Relaxed structures from a DFT study of these cases:
- an N vacancy with added H near the interface of Al2O3 on Al0.25Ga0.75N(0001)
- an N vacancy near the interface of Al2O3 on Al0.25Ga0.75N(0001)

They can include metastable forms and reference structures, such as a clean host or a free molecule. Learned potentials proposed many of the starting structures, and made any amorphous part.

A periodic cell (Al71Ga56H5N74O79, charge +1, net moment 1 μB), relaxed in r2SCAN:
285
Lattice="11.4785 0 0 -0.4415 11.47 0 -0.3357 -0.4538 23.5157" pbc="T T T"
N 3.497 0.885 0.019
N 5.582 3.177 0.042
N 8.728 2.399 0.15
N 2.533 3.999 0.125
N 10.951 4.796 0.116
N 7.845 5.496 0.068
N 0.806 10.088 0.065
N 0.361 1.681 0.198
N 4.715 6.29 0.207
N 6.925 8.591 0.186
N 6.542 0.163 0.317
N 1.739 7.079 0.281
N 10.043 7.844 0.333
N 3.951 9.327 0.257
N 9.119 10.919 0.333
Al 5.181 1.457 0.724
Ga 2.187 2.178 0.721
Ga 10.48 3.006 0.745
Ga 7.355 3.719 0.681
Ga 4.326 4.463 0.764
Ga 1.223 5.253 0.803
Ga 9.573 5.999 0.809
Ga 6.543 6.762 0.779
Al 3.49 7.571 0.846
Ga 2.57 10.622 0.758
Ga 10.962 11.338 0.804
Al 8.291 0.72 0.876
Ga 0.359 8.35 0.851
Ga 8.669 9.091 0.901
Al 5.67 9.834 0.856
N 5.181 1.39 2.675
N 2.161 2.165 2.703
N 10.524 2.966 2.704
N 7.409 3.725 2.684
N 4.32 4.489 2.727
N 6.528 6.795 2.738
N 3.403 7.555 2.736
N 5.667 9.887 2.744
N 2.559 10.665 2.726
N 8.251 0.681 2.757
N 1.246 5.3 2.76
N 9.619 6.01 2.766
N 0.401 8.302 2.796
N 8.73 9.088 2.819
N 10.957 11.369 2.751
Al 6.517 0.176 3.325
Al 3.452 0.928 3.327
Ga 0.373 1.695 3.347
Ga 8.744 2.473 3.346
Ga 5.649 3.197 3.303
Ga 2.554 3.973 3.336
Ga 4.759 6.28 3.347
Ga 3.878 9.358 3.338
Ga 10.957 4.743 3.375
Ga 7.839 5.5 3.351
Al 1.689 7.04 3.373
Ga 10.075 7.803 3.376
Ga 6.959 8.575 3.401
Ga 0.814 10.11 3.389
Ga 9.172 10.889 3.385
N 6.547 0.164 5.227
N 3.425 0.89 5.259
N 0.329 1.716 5.316
N 8.8 2.471 5.312
N 5.664 3.223 5.265
N 2.554 3.968 5.299
N 10.94 4.699 5.341
N 7.824 5.543 5.31
N 4.806 6.308 5.312
N 1.677 7.027 5.277
N 10.046 7.833 5.333
N 3.854 9.377 5.298
N 0.838 10.12 5.344
N 9.189 10.833 5.344
N 7 8.556 5.357
Ga 5.219 1.433 5.843
Ga 8.307 0.675 5.913
Ga 2.11 2.187 5.926
Al 10.52 2.953 5.944
Ga 7.436 3.733 5.903
Ga 4.33 4.502 5.881
Ga 1.233 5.246 5.948
Ga 9.619 6.021 5.911
Al 6.542 6.8 5.903
Ga 3.441 7.571 5.909
Ga 0.356 8.318 5.927
Al 8.747 9.081 5.923
Ga 5.648 9.86 5.903
Al 2.565 10.616 5.897
Ga -0.076 -0.087 5.954
N 5.237 1.455 7.793
N 4.28 4.484 7.831
N 6.545 6.801 7.796
N 8.766 9.093 7.824
N 2.587 10.596 7.822
N -0.038 -0.056 7.921
N 8.313 0.699 7.881
N 2.098 2.198 7.95
N 10.524 2.895 7.86
N 7.466 3.7 7.864
N 1.269 5.207 7.932
N 9.634 6.007 7.859
N 3.446 7.615 7.872
N 0.363 8.309 7.884
N 5.597 9.871 7.863
Ga 3.486 0.917 8.332
Ga 5.658 3.246 8.407
Ga 4.773 6.287 8.405
Ga 6.977 8.609 8.434
Ga 6.539 0.181 8.478
Al 8.771 2.444 8.457
Al 2.589 3.955 8.497
Ga 10.918 4.713 8.502
Ga 7.858 5.523 8.46
Ga 1.689 7.039 8.496
Ga 10.067 7.786 8.496
Al 3.876 9.364 8.461
Ga 0.814 10.088 8.517
Ga 9.214 10.875 8.496
Al 0.346 1.678 8.557
H 3.86 0.822 10.085
N 8.772 2.462 10.345
N 4.779 6.258 10.33
N 5.607 3.273 10.353
N 2.649 3.957 10.41
N 7.816 5.535 10.414
N 10.054 7.75 10.447
N 6.94 8.692 10.371
N 3.858 9.407 10.371
N 9.228 10.871 10.445
N 6.485 0.189 10.455
N 0.262 1.681 10.502
N 10.873 4.696 10.475
N 1.697 7.025 10.476
N 0.837 10.034 10.492
Ga 7.418 3.723 10.911
Ga 1.23 5.193 10.894
Ga 5.254 1.539 11.026
Al 4.374 4.546 10.993
Ga 6.512 6.859 10.962
Ga 3.506 7.55 10.966
Ga 8.75 9.101 11.003
Al 5.612 9.897 10.999
Ga 8.317 0.677 11.07
Al 10.439 2.944 11.061
Ga 0.314 8.217 11.143
Ga -0.061 -0.174 11.203
Ga 2.011 2.23 11.196
Ga 9.541 6.002 11.18
Al 2.495 10.357 11.206
H 8.306 0.665 12.603
O 7.312 3.339 12.735
O 1.145 5.027 12.718
O 6.605 7.348 12.723
O 5.345 9.917 12.733
O 4.694 2.001 12.79
O 4.734 4.755 12.752
O 3.878 7.49 12.77
O 9.078 8.961 12.823
O 10.376 3.006 12.88
O 2.62 10.772 12.895
O 9.006 6.106 13.01
O 0.242 7.891 13.046
O -0.223 10.735 12.996
O 1.802 2.498 13.094
Al 5.679 3.374 13.631
Al 8.165 7.648 13.562
Al 0.453 3.643 13.727
Al 5.336 8.298 13.705
Al 8.737 2.857 13.764
Al 3.994 6.044 13.798
Al 0.841 6.395 13.797
Al 4.187 10.749 13.85
Al 3.287 2.167 13.989
Al 10.575 9.193 13.964
Al 1.123 11.17 14.228
O 8.691 1.279 14.622
O -0.358 5.339 14.593
O 2.415 6.174 14.652
O 5.552 0.434 14.813
O 4.163 3.5 14.837
Al 9.336 5.705 14.807
O 6.974 8.567 14.754
O 5.111 6.781 14.91
O 4.257 9.315 14.871
O 3.102 0.663 14.966
O 9.618 7.602 14.984
O 0.434 0.803 15.101
O 6.705 2.916 15.074
O 9.027 3.957 15.062
O 0.75 9.645 15.124
O 9.475 10.201 15.121
Al 10.159 0.455 15.286
O 0.835 3.373 15.448
Al 7.057 1.094 15.451
O 7.527 5.857 15.521
Al 8.004 9.552 15.855
Al 6.517 7.239 16.017
Al 7.498 4.146 16.189
Al 4.522 0.764 16.367
Al -0.119 4.754 16.363
Al 2.36 6.362 16.425
O 7.268 11.022 16.421
Al 0.537 1.945 16.588
Al 4.344 3.861 16.587
Al 4.037 9.038 16.565
O 2.523 8.111 16.729
O 10.291 1.301 16.802
O 9.748 5.697 16.818
Al 0.992 9.113 16.783
O 0.731 6.183 16.851
Al 9.657 7.48 16.918
O 6.155 1.355 17.044
O 7.992 8.169 16.978
O 3.801 2.265 17.125
O 5.925 4.423 17.22
O 5.316 7.95 17.221
O 3.259 5.112 17.28
O 10.804 8.795 17.303
O 3.958 10.672 17.297
O -0.22 3.426 17.584
O 8.48 3.717 17.676
Al 7.159 0.302 17.95
O 1.506 1.334 18.011
Al 9.597 2.401 17.982
O 1.571 9.812 18.365
Al 9.073 5.26 18.571
O 8.477 1.121 18.675
Al 3.257 2.236 18.814
O 9.726 7.122 18.864
Al 5.069 7.583 18.946
Al 5.885 4.548 19.05
Al 10.275 9.218 18.983
Al 1.52 -0.081 19.111
O 5.897 10.71 19.095
O 2.1 3.598 19.215
O 8.676 10.027 19.204
Al 4.083 10.574 19.225
O -0.635 10.929 19.189
Al 2.921 5.224 19.251
O 4.643 5.92 19.295
O 3.743 8.734 19.258
Al 0.272 3.368 19.359
O 1.682 6.565 19.35
O 3.398 0.529 19.473
O 10.55 2.067 19.503
O 4.783 3.191 19.52
O 10.633 4.852 19.516
Al 1.946 8.369 19.528
Al 9.843 0.395 19.574
O 7.518 5.133 19.575
Al -0.184 6.582 19.706
Al 7.105 9.607 19.727
O 6.498 8.011 19.804
O 0.12 8.435 19.954
O 1.583 -0.345 21.026
O 6.708 1.99 21.217
O 0.543 3.53 21.23
O 3.037 5.044 21.177
O 3.982 10.529 21.194
O 9.288 0.523 21.299
O 2.048 8.584 21.348
O 3.402 2.205 21.43
Al 5.222 2.849 21.413
O 5.785 4.674 21.42
O 8.926 3.769 21.473
Al 7.583 5.046 21.514
O 10.823 6.296 21.47
O 7.23 9.675 21.498
Al 3.182 0.377 21.553
O 8.018 6.841 21.606
O 4.821 7.555 21.595
O 10.018 9.196 21.62
Al 0.473 9.515 21.631
Al 10.585 4.47 21.714
Al 8.329 2.036 21.766
Al 2.237 3.557 21.759
Al 6.623 7.989 21.754
Al 4.464 5.811 21.856
Al 3.669 8.919 21.907
Al 9.626 7.46 22.022
Al 8.743 10.392 22.031
H 0.021 1.204 22.692
H 6.235 -0.308 22.806
H 1.367 6.647 22.775

A periodic cell (Al71Ga56H5N74O79), relaxed in r2SCAN:
285
Lattice="11.4785 0 0 -0.4415 11.47 0 -0.3357 -0.4538 23.5157" pbc="T T T"
N 3.497 0.886 0.012
N 5.582 3.18 0.035
N 8.73 2.4 0.141
N 2.532 4.001 0.118
N 10.952 4.798 0.107
N 7.847 5.499 0.062
N 0.805 10.089 0.058
N 0.361 1.682 0.19
N 4.714 6.294 0.199
N 6.925 8.592 0.18
N 6.543 0.164 0.308
N 1.739 7.082 0.274
N 10.044 7.845 0.326
N 3.952 9.328 0.25
N 9.119 10.919 0.325
Al 5.181 1.459 0.717
Ga 2.186 2.18 0.715
Ga 10.481 3.009 0.74
Ga 7.357 3.722 0.675
Ga 4.324 4.468 0.757
Ga 1.222 5.256 0.799
Ga 9.575 6.001 0.806
Ga 6.542 6.764 0.777
Al 3.489 7.574 0.842
Ga 0.359 8.351 0.849
Al 5.67 9.835 0.85
Ga 2.569 10.623 0.753
Ga 10.961 11.339 0.799
Al 8.293 0.721 0.868
Ga 8.67 9.091 0.898
N 8.255 0.686 2.744
N 5.183 1.396 2.663
N 2.16 2.17 2.692
N 10.525 2.972 2.696
N 7.413 3.733 2.672
N 4.318 4.498 2.714
N 6.527 6.8 2.733
N 3.401 7.561 2.73
N 5.667 9.889 2.734
N 2.559 10.669 2.716
N 10.957 11.371 2.743
N 1.245 5.307 2.753
N 9.62 6.016 2.761
N 0.401 8.306 2.792
N 8.73 9.091 2.814
Al 6.521 0.178 3.313
Al 3.452 0.934 3.32
Ga 0.372 1.699 3.344
Ga 8.745 2.478 3.341
Ga 5.651 3.21 3.289
Ga 2.554 3.979 3.333
Ga 3.877 9.364 3.339
Ga 10.958 4.748 3.376
Ga 7.84 5.507 3.351
Ga 4.756 6.288 3.351
Al 1.689 7.045 3.376
Ga 10.076 7.808 3.38
Ga 6.957 8.58 3.403
Ga 0.814 10.115 3.39
Ga 9.173 10.892 3.385
N 6.557 0.164 5.205
N 3.428 0.9 5.242
N 5.668 3.247 5.238
N 0.326 1.72 5.305
N 8.8 2.479 5.301
N 2.555 3.977 5.288
N 10.942 4.707 5.337
N 7.825 5.556 5.305
N 4.801 6.321 5.311
N 1.677 7.034 5.278
N 10.047 7.842 5.332
N 3.852 9.388 5.293
N 0.839 10.126 5.338
N 9.189 10.837 5.339
N 6.996 8.565 5.356
Ga 5.237 1.45 5.803
Ga 8.308 0.682 5.913
Ga 2.108 2.196 5.921
Al 10.521 2.959 5.944
Ga 7.438 3.744 5.9
Ga 4.328 4.511 5.884
Ga 9.621 6.028 5.917
Al 6.538 6.809 5.909
Ga 3.438 7.587 5.926
Ga 0.359 8.325 5.939
Al 8.744 9.086 5.928
Ga 5.642 9.872 5.91
Al 2.564 10.63 5.9
Ga -0.076 -0.083 5.959
Ga 1.237 5.251 5.958
N 5.28 1.485 7.718
N 4.277 4.495 7.828
N 6.536 6.811 7.798
N 8.756 9.096 7.825
N 2.581 10.627 7.816
N -0.045 -0.056 7.915
N 8.316 0.709 7.874
N 2.092 2.203 7.92
N 10.526 2.902 7.852
N 7.475 3.717 7.853
N 1.275 5.208 7.935
N 9.638 6.014 7.859
N 3.438 7.643 7.885
N 0.364 8.315 7.889
N 5.584 9.888 7.866
Ga 3.523 0.958 8.286
Ga 5.666 3.26 8.4
Ga 4.758 6.303 8.421
Ga 6.962 8.622 8.442
Ga 6.535 0.204 8.473
Al 8.773 2.455 8.457
Al 2.591 3.94 8.519
Ga 10.923 4.716 8.511
Ga 7.858 5.537 8.463
Ga 1.687 7.039 8.521
Ga 10.066 7.795 8.505
Al 3.853 9.404 8.496
Ga 0.815 10.099 8.542
Ga 9.208 10.88 8.499
Al 0.345 1.677 8.565
H 4.083 1.011 9.849
N 8.767 2.476 10.341
N 5.627 3.31 10.344
N 4.742 6.288 10.342
N 2.661 3.871 10.416
N 7.813 5.552 10.412
N 6.906 8.701 10.376
N 3.793 9.505 10.402
N 9.192 10.864 10.443
N 6.484 0.209 10.454
N 0.224 1.661 10.489
N 10.878 4.692 10.479
N 1.69 6.994 10.493
N 10.04 7.75 10.451
N 0.797 10.009 10.503
Ga 7.423 3.74 10.914
Ga 1.265 5.12 10.9
Ga 5.235 1.571 10.995
Al 4.351 4.547 10.984
Ga 6.487 6.863 10.959
Ga 3.472 7.626 10.984
Ga 8.725 9.095 11.003
Al 5.572 9.925 10.999
Ga 8.304 0.69 11.063
Al 10.449 2.933 11.054
Ga 0.319 8.213 11.142
Ga -0.093 -0.187 11.19
Ga 2.074 1.902 11.202
Ga 9.546 6.001 11.175
Al 2.406 10.626 11.24
H 8.314 0.698 12.598
O 7.324 3.357 12.742
O 4.73 4.755 12.746
O 1.146 4.998 12.73
O 6.607 7.327 12.726
O 5.356 9.898 12.742
O 4.713 2.009 12.789
O 3.881 7.488 12.781
O 9.065 8.955 12.825
O 10.383 2.99 12.88
O 9.009 6.095 13.01
O -0.246 10.731 13.003
O 2.584 10.669 13.011
O 1.808 2.449 13.09
O 0.224 7.876 13.05
Al 5.681 3.38 13.619
Al 8.165 7.634 13.56
Al 0.487 3.585 13.702
Al 5.341 8.274 13.702
Al 8.747 2.847 13.756
Al 3.984 6.033 13.794
Al 0.83 6.377 13.786
Al 4.187 10.697 13.857
Al 3.296 2.159 13.979
Al 10.572 9.192 13.952
Al 1.133 11.149 14.227
O 8.686 1.272 14.628
O -0.364 5.353 14.612
O 2.404 6.172 14.655
O 5.537 0.409 14.807
O 4.159 3.506 14.834
Al 9.334 5.694 14.801
O 6.972 8.543 14.758
O 5.108 6.749 14.915
O 4.287 9.282 14.894
O 3.09 0.697 15.011
O 9.598 7.591 14.992
O 0.433 0.783 15.105
O 6.693 2.907 15.073
O 9.027 3.944 15.065
O 0.733 9.633 15.136
O 9.467 10.187 15.126
Al 10.158 0.44 15.279
Al 7.041 1.082 15.436
O 0.822 3.361 15.441
O 7.527 5.842 15.53
Al 7.996 9.536 15.851
Al 6.508 7.219 16.015
Al 7.496 4.131 16.184
Al 4.5 0.76 16.353
Al -0.123 4.74 16.354
Al 2.351 6.349 16.425
O 7.255 11.005 16.414
Al 0.536 1.93 16.576
Al 4.344 3.859 16.579
Al 4.033 9.023 16.578
O 2.514 8.098 16.741
O 10.29 1.282 16.801
O 9.744 5.69 16.834
Al 0.984 9.105 16.785
O 0.737 6.145 16.893
Al 9.644 7.472 16.912
O 6.143 1.344 17.034
O 7.983 8.164 16.989
O 3.805 2.27 17.137
O 5.924 4.416 17.223
O 5.311 7.93 17.228
O 3.265 5.111 17.286
O 10.801 8.775 17.311
O 3.949 10.664 17.299
O -0.229 3.412 17.58
O 8.475 3.704 17.678
Al 7.15 0.294 17.936
O 1.499 1.332 18.017
Al 9.595 2.388 17.971
O 1.569 9.809 18.367
Al 9.072 5.25 18.568
O 8.469 1.109 18.666
Al 3.259 2.235 18.818
O 9.722 7.12 18.879
Al 5.886 4.54 19.045
Al 5.068 7.574 18.95
Al 10.268 9.2 18.985
Al 1.513 -0.085 19.109
O 5.893 10.706 19.09
O 2.099 3.594 19.217
Al 2.92 5.22 19.244
O 8.673 10.02 19.205
Al 4.078 10.571 19.215
O -0.639 10.916 19.189
Al 0.269 3.354 19.349
O 4.644 5.912 19.306
O 3.743 8.729 19.258
O 1.686 6.562 19.362
O 3.396 0.526 19.474
O 10.542 2.057 19.501
O 4.786 3.187 19.529
O 10.633 4.841 19.52
Al 1.946 8.365 19.525
Al 9.836 0.384 19.564
O 7.517 5.128 19.575
Al -0.181 6.574 19.698
Al 7.1 9.603 19.721
O 6.498 8.006 19.805
O 0.122 8.429 19.956
O 1.579 -0.346 21.023
O 6.708 1.987 21.216
O 0.54 3.516 21.225
O 3.036 5.04 21.176
O 3.982 10.528 21.19
O 9.284 0.519 21.291
O 2.049 8.585 21.345
O 3.4 2.203 21.427
Al 5.222 2.849 21.414
O 5.787 4.673 21.424
Al 3.181 0.375 21.546
O 8.924 3.766 21.468
Al 7.583 5.045 21.511
O 10.826 6.293 21.466
O 7.225 9.674 21.493
O 8.019 6.84 21.602
O 4.82 7.555 21.59
O 10.015 9.193 21.613
Al 0.471 9.513 21.625
Al 10.586 4.467 21.702
Al 8.33 2.034 21.759
Al 2.234 3.554 21.751
Al 4.464 5.81 21.848
Al 6.624 7.987 21.75
Al 3.67 8.919 21.902
Al 9.628 7.456 22.015
Al 8.74 10.388 22.023
H 0.02 1.206 22.684
H 6.235 -0.308 22.798
H 1.367 6.651 22.769

A periodic cell (Al71Ga56H5N74O79, charge -1, net moment 1 μB), relaxed in r2SCAN:
285
Lattice="11.4785 0 0 -0.4415 11.47 0 -0.3357 -0.4538 23.5157" pbc="T T T"
N 3.49 0.889 0.005
N 5.577 3.182 0.026
N 0.797 10.094 0.05
N 8.722 2.403 0.139
N 2.527 4.003 0.114
N 10.946 4.801 0.104
N 7.842 5.5 0.057
N 0.354 1.687 0.182
N 4.712 6.294 0.188
N 6.922 8.596 0.173
N 3.948 9.332 0.242
N 6.537 0.168 0.299
N 1.734 7.082 0.262
N 10.037 7.848 0.318
N 9.111 10.924 0.318
Al 5.175 1.461 0.715
Ga 2.179 2.182 0.714
Ga 10.474 3.011 0.742
Ga 7.349 3.723 0.68
Ga 2.563 10.625 0.746
Ga 4.321 4.468 0.756
Ga 1.217 5.256 0.799
Ga 9.569 6.004 0.805
Ga 6.537 6.767 0.773
Al 3.485 7.573 0.83
Ga 0.353 8.352 0.84
Al 5.667 9.839 0.845
Ga 10.953 11.344 0.795
Al 8.284 0.724 0.87
Ga 8.665 9.096 0.895
N 8.241 0.684 2.745
N 5.172 1.392 2.654
N 2.151 2.167 2.684
N 10.515 2.968 2.693
N 7.399 3.726 2.673
N 4.313 4.489 2.711
N 1.236 5.3 2.748
N 6.521 6.798 2.725
N 3.394 7.551 2.713
N 5.664 9.891 2.725
N 2.549 10.664 2.703
N 10.944 11.373 2.734
N 9.609 6.011 2.756
N 0.39 8.3 2.777
N 8.723 9.091 2.808
Al 6.505 0.18 3.324
Al 3.442 0.929 3.317
Ga 5.638 3.195 3.307
Ga 2.547 3.972 3.338
Ga 4.749 6.281 3.346
Ga 3.872 9.356 3.322
Ga 0.366 1.696 3.351
Ga 8.735 2.474 3.35
Ga 10.948 4.743 3.379
Ga 7.829 5.5 3.355
Al 1.68 7.04 3.367
Ga 10.066 7.804 3.379
Ga 6.95 8.579 3.4
Ga 0.8 10.111 3.377
Ga 9.162 10.892 3.39
N 6.53 0.168 5.215
N 3.409 0.885 5.223
N 0.32 1.716 5.306
N 8.789 2.472 5.305
N 5.649 3.216 5.255
N 2.546 3.966 5.285
N 10.929 4.697 5.334
N 7.81 5.539 5.304
N 4.796 6.308 5.299
N 1.664 7.026 5.262
N 10.031 7.831 5.326
N 6.99 8.556 5.346
N 3.85 9.368 5.259
N 0.814 10.115 5.312
N 9.175 10.835 5.339
Ga 8.285 0.676 5.927
Ga 5.185 1.424 5.868
Ga 2.112 2.177 5.948
Ga 7.417 3.726 5.918
Ga 4.322 4.498 5.889
Ga 9.605 6.017 5.92
Al 6.53 6.801 5.907
Ga 3.428 7.574 5.909
Ga 0.346 8.318 5.933
Al 8.734 9.083 5.93
Ga 5.63 9.865 5.905
Al 2.551 10.607 5.87
Ga -0.084 -0.087 5.965
Al 10.512 2.947 5.954
Ga 1.227 5.243 5.952
N 2.564 10.537 7.726
N 5.188 1.446 7.794
N 4.275 4.49 7.824
N 6.533 6.806 7.792
N 8.75 9.098 7.823
N 5.579 9.873 7.848
N -0.047 -0.057 7.92
N 8.291 0.705 7.879
N 2.088 2.208 7.919
N 10.515 2.89 7.862
N 7.448 3.693 7.865
N 1.257 5.207 7.921
N 9.616 6 7.858
N 3.43 7.608 7.859
N 0.339 8.297 7.876
Ga 5.63 3.225 8.446
Ga 4.756 6.293 8.412
Ga 6.954 8.623 8.439
Al 3.844 9.373 8.444
Ga 6.496 0.201 8.51
Ga 3.428 0.849 8.487
Al 8.76 2.444 8.472
Al 2.585 3.948 8.499
Ga 10.91 4.708 8.508
Ga 7.835 5.517 8.471
Ga 1.673 7.037 8.505
Ga 10.048 7.785 8.503
Ga 0.82 10.082 8.53
Ga 9.198 10.889 8.506
Al 0.368 1.678 8.572
H 2.566 0.281 9.852
N 4.751 6.318 10.331
N 8.785 2.477 10.356
N 5.615 3.323 10.372
N 2.656 3.993 10.398
N 7.794 5.545 10.417
N 10.01 7.743 10.448
N 6.907 8.722 10.372
N 3.803 9.46 10.352
N 9.194 10.901 10.45
N 6.427 0.243 10.453
N 0.334 1.693 10.511
N 10.869 4.699 10.479
N 1.672 7.02 10.479
N 0.75 9.959 10.505
Ga 7.401 3.714 10.922
Ga 1.237 5.179 10.893
Ga 4.884 1.581 10.957
Al 4.381 4.591 10.979
Ga 6.49 6.885 10.955
Ga 3.465 7.621 10.972
Ga 8.724 9.126 10.99
Al 5.557 9.96 10.975
Ga 8.234 0.701 11.066
Al 10.48 2.927 11.053
Ga 0.283 8.207 11.139
Al 2.425 10.579 11.08
Ga -0.068 -0.162 11.173
Ga 2.236 2.137 11.171
Ga 9.517 5.998 11.167
H 8.298 0.712 12.602
O 4.753 4.795 12.742
O 1.134 5.032 12.73
O 6.586 7.363 12.726
O 5.317 9.918 12.719
O 7.37 3.421 12.771
O 3.847 7.483 12.778
O 9.06 8.986 12.819
O 4.79 2.055 12.93
O 10.419 3.004 12.887
O 2.576 10.803 12.868
O 8.994 6.131 13.01
O -0.255 10.771 12.999
O 1.871 2.505 13.103
O 0.212 7.903 13.059
Al 8.146 7.673 13.547
Al 5.721 3.429 13.623
Al 0.522 3.598 13.693
Al 5.294 8.313 13.68
Al 8.785 2.88 13.753
Al 3.976 6.032 13.81
Al 0.825 6.408 13.789
Al 4.159 10.782 13.81
Al 10.571 9.236 13.925
Al 3.354 2.228 14.008
Al 1.586 -0.27 14.174
O 8.705 1.313 14.636
O -0.373 5.412 14.631
O 2.389 6.193 14.672
O 5.579 0.382 14.838
Al 9.321 5.732 14.788
O 6.954 8.587 14.756
O 4.21 9.334 14.845
O 4.143 3.638 14.86
O 5.087 6.802 14.916
O 3.137 0.701 14.974
O 9.569 7.622 14.997
O 0.451 0.828 15.086
O 6.686 2.938 15.107
O 9.037 3.978 15.072
O 0.763 9.69 15.12
O 9.48 10.215 15.118
Al 10.176 0.468 15.267
Al 7.056 1.114 15.439
O 0.815 3.398 15.441
O 7.512 5.868 15.532
Al 8.002 9.565 15.838
Al 6.497 7.257 15.999
Al 7.5 4.159 16.194
Al 4.53 0.762 16.347
Al -0.143 4.765 16.351
Al 2.334 6.362 16.439
O 7.291 11.038 16.423
Al 4.017 9.045 16.533
Al 0.542 1.958 16.567
Al 4.357 3.899 16.597
O 2.502 8.116 16.742
O 10.308 1.291 16.802
O 9.728 5.72 16.848
Al 0.988 9.149 16.767
O 0.731 6.139 16.939
Al 9.632 7.501 16.904
O 7.975 8.2 16.991
O 6.154 1.359 17.05
O 3.818 2.288 17.115
O 5.933 4.451 17.249
O 5.298 7.968 17.215
O 3.269 5.143 17.311
O 10.808 8.795 17.296
O 3.951 10.672 17.295
O -0.233 3.429 17.578
O 8.482 3.718 17.683
Al 7.167 0.309 17.939
O 1.513 1.351 18.003
Al 9.606 2.402 17.968
O 1.572 9.831 18.361
Al 9.07 5.268 18.568
O 8.481 1.129 18.673
Al 3.253 2.246 18.792
O 9.723 7.157 18.885
Al 5.061 7.596 18.934
Al 10.27 9.211 18.976
Al 1.517 -0.067 19.102
Al 5.885 4.561 19.067
O 5.899 10.717 19.086
O 2.097 3.607 19.21
Al 2.921 5.235 19.244
O 8.678 10.037 19.207
Al 4.082 10.585 19.204
O -0.635 10.931 19.178
Al 0.27 3.378 19.345
O 4.645 5.937 19.321
O 3.742 8.746 19.268
O 1.691 6.58 19.376
O 3.398 0.542 19.466
O 10.556 2.07 19.5
O 4.777 3.202 19.524
O 10.631 4.862 19.515
Al 1.947 8.385 19.519
Al 9.845 0.399 19.564
O 7.525 5.143 19.582
Al -0.177 6.593 19.691
Al 7.104 9.608 19.709
O 6.495 8.014 19.794
O 0.127 8.45 19.95
O 1.578 -0.33 21.016
O 6.707 1.998 21.207
O 0.541 3.537 21.22
O 3.036 5.045 21.173
O 3.984 10.544 21.186
O 9.287 0.53 21.29
O 2.049 8.604 21.342
O 3.398 2.211 21.427
Al 5.217 2.854 21.41
O 5.788 4.68 21.409
Al 3.18 0.386 21.543
O 8.927 3.772 21.466
Al 7.585 5.052 21.514
O 10.826 6.306 21.461
O 7.224 9.681 21.483
O 8.016 6.849 21.599
O 4.821 7.567 21.59
O 10.012 9.202 21.608
Al 0.47 9.526 21.618
Al 10.585 4.48 21.702
Al 6.621 7.996 21.745
Al 8.327 2.042 21.759
Al 2.233 3.562 21.75
Al 4.465 5.82 21.835
Al 3.671 8.933 21.893
Al 9.624 7.467 22.008
Al 8.736 10.397 22.017
H 0.012 1.212 22.676
H 6.23 -0.302 22.789
H 1.358 6.646 22.757
